We ran r²SCAN+rVV10 on a (011̄8)-oriented surface of rhombohedral BSe (boron monoselenide) in R3m (remark: may be polar) and found that its surface formation energy is 0.8 J m-2.